| formula | space group | case | functional | remark | result |
|---|---|---|---|---|---|
| δ-Ni$_{3}$Nb(001) surface | - | 13.5 Å thin film | DFT-LDA | doubtful: it includes the strain energy of another functional's geometry | surface formation energy 2.85 J m⁻² |
| cuprite (cuprous oxide) | - | Bi substitutional on Cu (BiCu), 1-in-16 replacement | optB86b-vdW+U | doubtful: the moment doesn't fit the electron count, so bands are partly filled on this k-mesh | total spin magnetic moment of the cell 1.834 Bohr magnetons; largest atomic spin magnetic moment 0.534 Bohr magnetons |
| orthorhombic Zr$_{3}$Ge$_{2}$SiN$_{8}$ | Imm2 | neutral Si interstitial (Si$_{i}$), supercell size: 28 atoms | HISS | doubtful: the cells may differ in a second way, such as a distortion that only some of them made, so their differences needn't come from the stated change | theoretical largest eigenvalue gap in the neighborhood of the Fermi level 1.724 eV; theoretical HOMO-LUMO energy gap ΔE$_{HL}$ 1.724 eV |
| orthorhombic zinc silicon nitride | Pna2$_{1}$ | Co substitutional on Zn (CoZn), 1-in-8 replacement | r2SCAN meta-GGA | - | substitutional energy 1.10 eV |